compound  symmetry  theory  net magnetization [Bohr magnetons per atom]
Zr5BSb3  P63/mcm  r²SCAN  0.00
KBaVO4  Pnma  r2SCAN+rVV10  0.00